Simulation summary

## cubic La₃SnO (Pm-3m)
DFT-LDA results
compression modulus: 81 GPa

## ZnTe (F-43m), -0.8% uniaxial strain along [111]
v2-sregTM results
calculated band gap Eg: 1.61 eV
observed: unstrained ZnTe (zinc blende, F-43m): band gap = 2.25 eV